Relaxed structures from a DFT study of Sc on Si's site next to vanadium (V, which isn't a vacancy) on Si's site in SiC (P63mc)

They can include metastable forms and reference structures, such as a clean host or a free molecule. Learned potentials proposed many of the starting structures, and made any amorphous part.

A periodic cell (C80ScSi78V, charge -1, net moment 1 μB), relaxed in HSE06:
160
Lattice="-6.1558 10.6622 0 7.6948 -2.6655 -10.0772 -12.3116 -5.3311 0" pbc="T T T"
Si -6.155 -5.313 -10.076
Si 0.011 -0.003 -10.075
C -6.157 -5.324 -8.186
C -3.084 -5.329 -8.187
C -7.695 -2.667 -8.186
C -4.616 -2.661 -8.189
C -1.538 -2.662 -8.187
C 1.539 -2.664 -8.19
C 4.618 -2.663 -8.19
C -9.228 0 -8.188
C -6.155 -0.003 -8.187
C -3.074 0.004 -8.188
C 0.005 0.003 -8.185
C 3.077 -0.001 -8.191
C -10.775 2.666 -8.188
C -7.7 2.666 -8.192
C -1.532 2.667 -8.185
C 1.542 2.667 -8.188
C -6.16 5.338 -8.192
C 0.005 5.332 -8.187
C -4.626 2.676 -8.128
C -3.075 5.333 -8.025
Si -4.62 -6.219 -7.56
Si 0.003 -3.554 -7.56
Si -6.153 -3.55 -7.554
Si -3.078 -3.55 -7.558
Si -7.693 -0.889 -7.558
Si -4.613 -0.885 -7.557
Si -1.536 -0.885 -7.558
Si 1.539 -0.893 -7.558
Si 4.615 -0.891 -7.562
Si -9.235 1.778 -7.56
Si -6.158 1.779 -7.555
Si -3.078 1.786 -7.56
Si 0.002 1.778 -7.553
Si 3.076 1.774 -7.561
Si -7.692 4.446 -7.565
Si 1.541 4.445 -7.558
Si -0.003 7.107 -7.559
Si -1.541 4.449 -7.535
Si -4.613 4.455 -7.528
Si -3.077 7.104 -7.54
C -7.7 -6.219 -5.67
C -9.238 -3.556 -5.669
C -6.153 -3.55 -5.659
C -3.079 -3.551 -5.661
C -10.768 -0.888 -5.66
C -7.695 -0.888 -5.667
C -4.615 -0.887 -5.66
C -1.538 -0.887 -5.665
C 1.535 -0.888 -5.662
C -12.313 1.777 -5.661
C -9.233 1.777 -5.666
C -6.163 1.776 -5.662
C -3.073 1.783 -5.662
C 0.002 1.776 -5.658
C -10.775 4.443 -5.666
C -7.692 4.441 -5.672
C -6.151 7.108 -5.665
C -4.633 4.444 -5.63
C -1.521 4.436 -5.637
C -3.079 7.127 -5.643
Si -9.226 5.327 -5.055
Si -6.165 -5.333 -5.049
Si -7.701 -2.666 -5.049
Si -4.615 -2.662 -5.019
Si -1.532 -2.667 -5.046
Si -12.306 0 -5.03
Si -9.231 0.001 -5.038
Si -6.157 0.005 -5.045
Si -3.076 0.009 -5.045
Si -0.002 0 -5.037
Si 3.073 -0.002 -5.043
Si -10.771 2.665 -5.044
Si -7.694 2.666 -5.041
Si -4.621 2.667 -5.038
Si -1.535 2.666 -5.03
Si 1.538 2.666 -5.038
Si -6.159 5.332 -5.03
Si -3.077 5.334 -5.047
Si -4.616 7.999 -5.032
Si -1.542 7.999 -5.038
C -9.243 -5.334 -3.157
C -7.712 -2.665 -3.175
C -6.156 0.012 -3.169
C -3.076 0.014 -3.167
C -13.853 2.661 -3.156
C -10.762 2.665 -3.158
C -7.69 2.666 -3.155
C -12.332 5.32 -3.166
C -9.216 5.32 -3.18
C -3.076 5.33 -3.15
C -7.681 7.991 -3.167
C -10.779 -2.665 -3.15
C -4.617 -2.664 -3.11
C -12.306 0.005 -3.142
C -9.231 0.002 -3.15
C -0.005 -0.001 -3.147
C -4.616 2.663 -3.148
C -1.539 2.668 -3.144
C -6.156 5.333 -3.143
C -4.615 7.997 -3.145
Si -10.767 6.174 -2.559
Si -10.78 -4.442 -2.517
Si -7.713 -4.431 -2.532
Si -12.315 -1.773 -2.515
Si -9.242 -1.775 -2.515
Si -6.198 -1.754 -2.527
Si -3.036 -1.753 -2.524
Si -13.852 0.887 -2.518
Si -10.767 0.891 -2.514
Si -7.691 0.893 -2.516
Si -4.616 0.886 -2.522
Si -1.541 0.894 -2.512
Si -12.31 3.533 -2.53
Si -15.386 3.553 -2.52
Si -9.225 3.552 -2.52
Si -6.153 3.554 -2.519
Si -3.08 3.555 -2.519
Si -7.694 6.221 -2.521
Si -4.614 6.219 -2.518
Si -6.151 8.883 -2.513
C -6.35 -1.668 -0.703
C -12.305 3.434 -0.666
C -10.727 5.954 -0.742
C -13.943 6.278 -0.66
C -9.039 8.994 -0.698
C -10.794 -4.439 -0.623
C -12.323 -1.763 -0.622
C -9.29 -1.763 -0.622
C -13.86 0.874 -0.622
C -10.764 0.881 -0.622
C -7.705 0.915 -0.622
C -4.617 0.884 -0.627
C -1.525 0.928 -0.619
C -9.203 3.523 -0.625
C -15.375 3.554 -0.625
C -6.149 3.555 -0.623
C -3.084 3.553 -0.623
C -7.679 6.221 -0.625
C -4.608 6.219 -0.622
C -6.11 8.884 -0.62
Sc -10.777 7.969 -0.087
Si -10.797 -2.66 0
Si -7.744 -2.629 -0.015
Si -12.309 0.007 -0.002
Si -9.235 0.004 -0.001
Si -6.181 0.013 -0.012
Si -3.05 0.017 -0.011
Si -0.007 0.002 -0.002
Si -13.85 2.648 -0.001
Si -16.906 2.666 0
Si -10.756 2.651 -0.005
Si -4.617 2.659 -0.004
Si -15.409 5.336 -0.005
V -12.334 5.303 -0.048
Si -9.197 5.286 0.001
Si -6.146 5.333 -0.002
Si -3.08 5.323 0.001
Si -7.658 8.014 -0.009
